Calculated properties

rhombohedral Nb2Cr2C3 [R-3m] | r²SCAN+rVV10 | net magnetization: 0.00 μ_B/atom